DFT-PBEsol run on copper gallium germanide Cu6GaGe [P-6m2, No. 187] (remark: without LO-TO splitting) finished: highest zone-center phonon = 248 cm-1